zircon-type hafnium orthosilicate, Ti substitutional on Hf neighboring the H interstitial, in its lowest form at each charge
functional: HSE06
remark: the supercell may bias an open shell's anisotropy; not checked against measurements
transition level above the valence band top at a hydrostatic volume change of -1.5% (+1/0): 3.420 eV
transition level above the valence band top at a hydrostatic volume change of +1.5% (+1/0): 3.221 eV
transition level above the valence band top at -2% biaxial strain in the (001) plane (+1/0): 3.537 eV
transition level above the valence band top at +2% biaxial strain in the (001) plane (+1/0): 3.123 eV
transition level above the valence band top at -1% strain under uniaxial stress along [100] in the most favourable orientation (+1/0): 3.390 eV
transition level above the valence band top at +1% strain under uniaxial stress along [100] in the most favourable orientation (+1/0): 3.293 eV